DFT (r2SCAN) predicts that AlAs in F-43m, No. 216 (under a constant hydrostatic pressure of 8 GPa, in shear on (111) along [11-2], other stresses relaxed, stress and strain counted from the hydrostatic state) has an enthalpy change on shearing to 1.4% strain at constant pressure of 0.4 meV/atom, an enthalpy change on shearing to 3.5% strain at constant pressure of 2.7 meV/atom, an enthalpy change on shearing to 7% strain at constant pressure of 10.2 meV/atom, an enthalpy change on shearing to 10.5% strain at constant pressure of 21.8 meV/atom, an enthalpy change on shearing to 14% strain at constant pressure of 36.8 meV/atom and an enthalpy change on shearing to 17.5% strain at constant pressure of 54.4 meV/atom.
DFT (r2SCAN) predicts that NbN in Fm-3m, No. 225 (under a constant hydrostatic pressure of 8 GPa, in shear on (110) along [1-10], other stresses relaxed, stress and strain counted from the hydrostatic state) (remark: in r2SCAN the structure is unstable, or nearly so, even before it's strained) has an enthalpy change on shearing to 1.4% strain at constant pressure of 2.0 meV/atom, an enthalpy change on shearing to 3.5% strain at constant pressure of 12.0 meV/atom, an enthalpy change on shearing to 7% strain at constant pressure of 45.5 meV/atom, an enthalpy change on shearing to 10.5% strain at constant pressure of 97.1 meV/atom, an enthalpy change on shearing to 14% strain at constant pressure of 160.4 meV/atom and an enthalpy change on shearing to 17.5% strain at constant pressure of 230.5 meV/atom.
DFT (r2SCAN) gives PtAl2 in Fm-3m, No. 225 (fluorite-type structure, under a constant hydrostatic tension of 2 GPa, in tension along [111], other stresses relaxed, stress and strain counted from the hydrostatic state) (remark: past the first instability in r2SCAN) a strain enthalpy at 32.5% tensile strain of 380.3 meV/atom and a strain enthalpy at 35% tensile strain of 417.4 meV/atom.
DFT (r2SCAN) predicts that WC in P-6m2 (WC-type structure, under a constant hydrostatic pressure of 4 GPa, in shear on (0001) along [1-100], other stresses relaxed, stress and strain counted from the hydrostatic state) has an enthalpy change on shearing to 1.4% strain at constant pressure of 2.1 meV/atom, an enthalpy change on shearing to 3.5% strain at constant pressure of 12.8 meV/atom, an enthalpy change on shearing to 7% strain at constant pressure of 50.6 meV/atom, an enthalpy change on shearing to 10.5% strain at constant pressure of 110.9 meV/atom, an enthalpy change on shearing to 12.2% strain at constant pressure of 148.0 meV/atom and an enthalpy change on shearing to 14% strain at constant pressure of 188.2 meV/atom.